{"formula": "amorphous InGaZnO4 with a low mass density of 5.53 g cm⁻³", "case": "O vacancy (charge +1; the missing O was bonded to 2 In and 2 Zn; nearest metals In at 1.9 Å, In at 2.2 Å, Zn at 2.4 Å, Zn at 3.1 Å and Zn at 3.6 Å)", "xc": "HSE06 on r2SCAN geometries", "remark": "not checked against measurements; a learned potential made the glass; this form is never the stable one in HSE06", "standard deviation of the full EPR spectrum due to In, Ga and H hyperfine splittings [mT]": 308.8, "square root of the second central moment of the full EPR spectrum due to In, Ga and H hyperfine interactions without the nucleus contributing most [mT]": 112.6, "spin PR (fraction of the ~170-atom supercell)": 0.051}
{"formula": "amorphous ternary oxide containing gallium and zinc in a mole ratio of 1 to 1", "case": "O vacancy (charge +1; the missing O was bonded to 2 Ga and 1 Zn; nearest metals Ga at 1.8 Å, Zn at 2.0 Å, Ga at 2.7 Å, Ga at 3.5 Å and Ga at 3.6 Å)", "xc": "LAK on r2SCAN geometries", "remark": "not checked against measurements; a learned potential made the glass; this form is never the stable one in HSE06", "standard deviation of the full EPR spectrum due to In, Ga and H hyperfine splittings [mT]": 108.3, "square root of the second central moment of the full EPR spectrum due to In, Ga and H hyperfine interactions without the nucleus contributing most [mT]": 1.2, "spin PR (fraction of the ~160-atom supercell)": 0.030}